First-principles data

Compound  Space group  System  experiment  Theory  Remark  Result
cubic SrTiO3  Pm-3m  Au substituting for Ti, 12.5% Au  undoped SrTiO3 (cubic perovskite, Pm-3m): band gap = 3.2 eV  DFT-r2SCAN  doubtful: the cell's symmetry or starting geometry may have kept it from a lower structure  theoretical widest gap near the Fermi level 0.683 eV; theoretical gap between filled and empty levels 0.000 eV
(001) orthorhombic Cs2IrOCl5 surface  #63  12.9 Å film  -  DFT-r2SCAN  -  net moment 0.22 μB/atom
(11-20) trigonal IrCo4Ni3 surface  #156  5.1 Å film  -  DFT-PBEsol  -  density of states within about 0.2 eV of the Fermi level 1.497 states/eV per atom; spin polarisation near the Fermi level -57.27 %; largest spin moment on one atom 1.919 μB
ScSeCl  -  sheet  -  DFT (LDA)  -  ionization energy 6.32 eV